180° wall with an (010) wall plane in the polar o-phase (Pca2_1) of ZrO2, with the tetragonal pattern reversed and the polar layers in register, which is locally Pbca, at +2% biaxial strain across the polar axis by DFT-PBEsol (remark: not checked against measurements) -> wall energy 25 mJ/m², barrier for the whole wall to move one step (with oxygen staying in its cation tetrahedron) 528.6 mJ/m², change in polarization across the wall (with oxygen staying in its cation tetrahedron) 93.1 μC/cm²
180° wall with an (010) wall plane in the polar o-phase (Pca2_1) of Hf0.5Zr0.5O2, with the tetragonal pattern kept and the polar layers shifted by half a cell, cations ordered in planes that alternate along c, at +2% biaxial strain across the polar axis by DFT-PBEsol (remark: not checked against measurements) -> wall energy 259 mJ/m², barrier for the whole wall to move one step (with oxygen staying in its cation tetrahedron) 15.4 mJ/m², change in polarization across the wall (with oxygen staying in its cation tetrahedron) 93.8 μC/cm²
(10-10)-plane 180° domain wall of wz-CuBr, the zigzag inversion boundary IDB* by r2SCAN+rVV10 (remark: not checked against measurements; a lower form on the path isn't counted) -> wall energy -34.2 mJ/m², barrier for the whole wall to move one step 86.1 mJ/m², field that removes the barrier for the whole wall to move at 0 K 25 MV/cm
the 180° domain wall on (11-20) in R3c LiTaO3, the Y wall, at -1% biaxial strain across the polar axis by DFT-r2SCAN (remark: not checked against measurements) -> wall energy 87.9 mJ/m², barrier for the whole wall to move one step 29.7 mJ/m², change in polarization across the wall 126.3 μC/cm²
(11-20)-plane 180° domain wall of wz-ZnO, the armchair inversion boundary by DFT-PBEsol (remark: not checked against measurements) -> wall energy 185.8 mJ/m², barrier for the whole wall to move one step 131.2 mJ/m², change in polarization across the wall 170.6 μC/cm²
the 180° domain wall on (21-30) in wurtzite AgI, an IDB* with a kink every 2½ cells, whose step moves those kinks by DFT-PBEsol (remark: not checked against measurements; a lower form on the path isn't counted) -> wall energy 13 mJ/m², barrier for the whole wall to move one step 23.9 mJ/m²
180° wall with an (010) wall plane in the polar o-phase (Pca2_1) of Hf0.929Y0.036Nb0.036O2, with the tetragonal pattern reversed and the polar layers in register, which is locally Pbca, one random arrangement of 168 sites by LDA on r2SCAN+rVV10 geometries (remark: not checked against measurements) -> wall energy -49 mJ/m²
180° wall with an (100) wall plane in the polar o-phase (Pca2_1) of HfO2, with the tetragonal pattern kept and the polar layers shifted by half a cell, at -1% biaxial strain across the polar axis by DFT-r2SCAN (remark: not checked against measurements; the cell's two walls differ) -> wall energy 490.9 mJ/m², barrier for the whole wall to move one step (with oxygen staying in its cation tetrahedron) 9.5 mJ/m²
(10-10)-plane 180° domain wall of wz-Al0.704Sc0.296N, the zigzag inversion boundary IDB*, one random arrangement of 216 sites by r2SCAN on r2SCAN+rVV10 geometries (remark: not checked against measurements) -> wall energy 162 mJ/m², mean barrier for the wall to move one step, held flat 375 mJ/m²
(11-20)-plane 180° domain wall of wz-AlN, the armchair inversion boundary, at -2% biaxial strain across the polar axis by DFT-PBEsol (remark: not checked against measurements) -> wall energy 326.8 mJ/m², barrier for the whole wall to move one step 345.5 mJ/m², change in polarization across the wall 287.4 μC/cm²
180° wall with an (010) wall plane in the polar o-phase (Pca2_1) of Hf0.500Zr0.500O2, with the tetragonal pattern reversed and the polar layers in register, which is locally Pbca, one random arrangement of 168 sites by r2SCAN on r2SCAN+rVV10 geometries (remark: not checked against measurements) -> wall energy -18 mJ/m², mean barrier for the wall to move one step, held flat (with oxygen staying in its cation tetrahedron) 566 mJ/m²
(10-10)-plane 180° domain wall of wz-Al0.833Mg0.083Hf0.083N, the zigzag inversion boundary IDB*, one random arrangement of 216 sites by r2SCAN on r2SCAN+rVV10 geometries (remark: not checked against measurements) -> wall energy 205 mJ/m²
(21-30)-plane 180° domain wall of wz-GaN, an IDB* with a kink every 2½ cells, whose step moves those kinks, at +1% biaxial strain across the polar axis by DFT-PBEsol (remark: not checked against measurements) -> wall energy 341.5 mJ/m², barrier for the whole wall to move one step 185.4 mJ/m², change in polarization across the wall 260.1 μC/cm²
(10-10)-plane 180° domain wall of wz-Ga0.815Sc0.185N, the zigzag inversion boundary IDB*, one random arrangement of 216 sites by r2SCAN+rVV10 (remark: not checked against measurements) -> wall energy 257 mJ/m², mean barrier for the wall to move one step, held flat 434 mJ/m²
180° wall with an (010) wall plane in the polar o-phase (Pca2_1) of Hf0.500Zr0.500O2, with the tetragonal pattern kept and the polar layers in register, one random arrangement of 216 sites by PBEsol on r2SCAN+rVV10 geometries (remark: not checked against measurements) -> wall energy 350 mJ/m², mean barrier for the wall to move one step, held flat (with oxygen staying in its cation tetrahedron) 39 mJ/m²
(21-30)-plane 180° domain wall of wz-Zn0.917Mg0.083O, an IDB* with a kink every 2½ cells, whose step moves those kinks, one random arrangement of 216 sites by r2SCAN on r2SCAN+rVV10 geometries (remark: not checked against measurements) -> wall energy 185 mJ/m²
the 180° domain wall on (11-20) in wurtzite MgS, the armchair inversion boundary, at -3% biaxial strain across the polar axis by HSE06 on r2SCAN+rVV10 geometries (remark: not checked against measurements) -> wall energy 114 mJ/m², barrier for the whole wall to move one step 139.8 mJ/m²
180° wall with an (010) wall plane in the polar o-phase (Pca2_1) of Hf0.250Zr0.750O2, with the tetragonal pattern kept and the polar layers in register, one random arrangement of 216 sites by LDA on r2SCAN+rVV10 geometries (remark: not checked against measurements) -> wall energy 373 mJ/m², mean barrier for the wall to move one step, held flat (with oxygen staying in its cation tetrahedron) 19 mJ/m²
(10-10)-plane 180° domain wall of wz-Al0.833Mg0.111Ta0.056N, the zigzag inversion boundary IDB*, one random arrangement of 216 sites by r2SCAN on r2SCAN+rVV10 geometries (remark: not checked against measurements) -> wall energy 218 mJ/m², mean barrier for the wall to move one step, held flat 373 mJ/m²
(11-20)-plane 180° domain wall of wz-Al0.750Sc0.250N, the armchair inversion boundary, one random arrangement of 240 sites by HSE06 on r2SCAN+rVV10 geometries (remark: not checked against measurements) -> wall energy 237 mJ/m², mean barrier for the wall to move one step, held flat 195 mJ/m²
(10-10)-plane 180° domain wall of wz-Al0.741Ca0.130Si0.130N, the zigzag inversion boundary IDB*, one random arrangement of 216 sites by HSE06 on r2SCAN+rVV10 geometries (remark: not checked against measurements) -> wall energy 154 mJ/m², mean barrier for the wall to move one step, held flat 598 mJ/m²
the 180° domain wall on (10-10) in wurtzite Al0.546Sc0.454N, the zigzag inversion boundary IDB*, one random arrangement of 216 sites by HSE06 on r2SCAN+rVV10 geometries (remark: not checked against measurements) -> wall energy 173 mJ/m², mean barrier for the wall to move one step, held flat 198 mJ/m²
(21-30)-plane 180° domain wall of wz-CdS, an IDB* with a kink every 2½ cells, whose step moves those kinks, at -3% biaxial strain across the polar axis by HSE06 on r2SCAN+rVV10 geometries (remark: not checked against measurements) -> wall energy 130.1 mJ/m², barrier for the whole wall to move one step 82.8 mJ/m²
(21-30)-plane 180° domain wall of wz-Al0.250Ga0.750N, an IDB* with a kink every 2½ cells, whose step moves those kinks, one random arrangement of 216 sites by r2SCAN on r2SCAN+rVV10 geometries (remark: not checked against measurements) -> wall energy 358 mJ/m²
(21-30)-plane 180° domain wall of wz-SiC, an IDB* with a kink every 2½ cells, whose step moves those kinks, at +2% biaxial strain across the polar axis by r2SCAN+rVV10 (remark: not checked against measurements) -> wall energy 488.4 mJ/m², barrier for the whole wall to move one step 354.3 mJ/m², field that removes the barrier for the whole wall to move at 0 K 34 MV/cm, change in polarization across the wall 367.2 μC/cm²
(10-10)-plane 180° domain wall of wz-Al0.796La0.204N, the zigzag inversion boundary IDB*, one random arrangement of 216 sites by r2SCAN on r2SCAN+rVV10 geometries (remark: not checked against measurements) -> wall energy 140 mJ/m², mean barrier for the wall to move one step, held flat 479 mJ/m²
the 180° domain wall on (11-20) in wurtzite Al0.750Mg0.125Ti0.125N, the armchair inversion boundary, one random arrangement of 240 sites by LDA on r2SCAN+rVV10 geometries (remark: not checked against measurements) -> wall energy 259 mJ/m², mean barrier for the wall to move one step, held flat 207 mJ/m²
(11-20)-plane 180° domain wall of wz-Zn0.500Mg0.500O, the armchair inversion boundary, one random arrangement of 240 sites by r2SCAN on r2SCAN+rVV10 geometries (remark: not checked against measurements) -> wall energy 171 mJ/m², mean barrier for the wall to move one step, held flat 121 mJ/m²
(10-10)-plane 180° domain wall of wz-Al0.917Mg0.056Ta0.028N, the zigzag inversion boundary IDB*, one random arrangement of 216 sites by LDA on r2SCAN+rVV10 geometries (remark: not checked against measurements) -> wall energy 244 mJ/m², mean barrier for the wall to move one step, held flat 508 mJ/m²
the 180° domain wall on (21-30) in wurtzite BN, an IDB* with a kink every 2½ cells, whose step moves those kinks, at +2% biaxial strain across the polar axis by HSE06 on r2SCAN+rVV10 geometries (remark: not checked against measurements) -> wall energy 845.6 mJ/m², barrier for the whole wall to move one step 640.3 mJ/m²
the 180° domain wall on (10-10) in wurtzite Al0.833Ga0.167N, the zigzag inversion boundary IDB*, one random arrangement of 216 sites by HSE06 on r2SCAN+rVV10 geometries (remark: not checked against measurements) -> wall energy 262 mJ/m², mean barrier for the wall to move one step, held flat 558 mJ/m²
180° wall with an (010) wall plane in the polar o-phase (Pca2_1) of Hf0.875Ce0.125O2, with the tetragonal pattern kept and the polar layers in register, one random arrangement of 216 sites by LDA on r2SCAN+rVV10 geometries (remark: not checked against measurements) -> wall energy 326 mJ/m², mean barrier for the wall to move one step, held flat (with oxygen staying in its cation tetrahedron) 17 mJ/m²